First-principles data

- tetragonal BaSrW$_2$O$_8$ (space group I$\bar{4}$m2, #119), neutral O vacancy (site 2 of 2), 36-atom supercell, elemental reference states: r2SCAN formation energy 5.29 eV
- hexagonal Ti$_5$Sn$_3$O (space group P6$_3$/mcm, #193), neutral interstitial O, 36-atom supercell, elemental reference states: r2SCAN+D3(BJ)-ATM (remark: doubtful: it includes the strain energy of another functional's geometry) formation energy -2.57 eV